We ran optB88-vdW on YAl2BN4 (Pm, monoclinic) (remark: doubtful: it includes the strain energy of another functional's geometry) and found that its enthalpy of formation is -1.2 eV atom⁻¹. We ran DFT-LDA on Ba2PdWO6 (Fm-3m, cubic) (remark: doubtful: it includes the strain energy of another functional's geometry) and found that its enthalpy of formation is -2.5 eV atom⁻¹. When Cs2Ga2SO3 (R-3m) is calculated with SevenNet-0 (machine-learned potential), the enthalpy of formation is -1.6 eV atom⁻¹. We ran r2SCAN+SOC on Y3ScAu4 (Im-3m, cubic) (remark: doubtful: it includes the strain energy of another functional's geometry) and found that its enthalpy of formation is -0.9 eV atom⁻¹. We ran DFT (PBE) on LaMn6Ge4P2 (Cmcm, orthorhombic) and found that its enthalpy of formation is -0.3 eV atom⁻¹. We ran SCAN on Ru4GeSi3 (R3, rhombohedral) (remark: doubtful: it includes the strain energy of another functional's geometry) and found that its enthalpy of formation is -0.6 eV atom⁻¹. When Ta2S5 (Pbam) is calculated with DFT (PBEsol), the enthalpy of formation is -0.6 eV atom⁻¹. When SnMoS2Se2 (P-6m2, hexagonal) is calculated with r2SCAN meta-GGA (remark: doubtful: it includes the strain energy of another functional's geometry), the enthalpy of formation is -0.4 eV atom⁻¹. We ran PET-OMAD-S (machine-learned potential) on Y2Sc2InN5 (R3m, rhombohedral) and found that its enthalpy of formation is -1.5 eV atom⁻¹. When Al2PAs (Cm, monoclinic) is calculated with r2SCAN meta-GGA, the enthalpy of formation is -0.7 eV atom⁻¹. When Pb2CdSeTe2 (I4mm, tetragonal) is calculated with PET-OMat-S (machine-learned potential), the enthalpy of formation is -0.4 eV atom⁻¹. When HfOS (P2_13, cubic) is calculated with DFT (PBE), the enthalpy of formation is -2.6 eV atom⁻¹. We ran DFT (PBEsol) on ZrSbH3 (Cmcm) (remark: doubtful: it includes the strain energy of another functional's geometry) and found that its enthalpy of formation is -0.2 eV atom⁻¹. We ran DFT (PBE) on Co4NiAl5 (P4/m, tetragonal) and found that its enthalpy of formation is -0.6 eV atom⁻¹. We ran DFT-LDA on Sr5CaSnGeO2 (Amm2) and found that its enthalpy of formation is -1.7 eV atom⁻¹. When AlBNP (P3m1) is calculated with revTPSS (remark: doubtful: it includes the strain energy of another functional's geometry), the enthalpy of formation is -0.3 eV atom⁻¹. When CsCuBr3 (C222_1, orthorhombic) is calculated with MACE-MPA-0 (machine-learned potential), the enthalpy of formation is -1.1 eV atom⁻¹. When SbVTe4 (P6_3/mmc, hexagonal) is calculated with vdW-DF-C09 (remark: doubtful: it includes the strain energy of another functional's geometry), the enthalpy of formation is -0.1 eV atom⁻¹. When Cd4SSe3 (Cm, monoclinic) is calculated with PBE+D3 (remark: doubtful: it includes the strain energy of another functional's geometry), the enthalpy of formation is -0.6 eV atom⁻¹. We ran DFT (PBEsol) on TiPdGe (P-62m) (remark: doubtful: it includes the strain energy of another functional's geometry) and found that its enthalpy of formation is -0.7 eV atom⁻¹. When BiInO3 (R-3, rhombohedral) is calculated with SevenNet-0+D3(BJ) (machine-learned potential), the enthalpy of formation is -1.5 eV atom⁻¹. When CaCu3V4O12 (Im-3, cubic) is calculated with WC (remark: doubtful: it includes the strain energy of another functional's geometry), the enthalpy of formation is -2.1 eV atom⁻¹. When Nb2MoReS8 (Pmm2) is calculated with DFT-LDA (remark: doubtful: it includes the strain energy of another functional's geometry), the enthalpy of formation is -1.1 eV atom⁻¹. When NaCuH2O2 (Pccm, orthorhombic) is calculated with DFT (PBE), the enthalpy of formation is -0.8 eV atom⁻¹.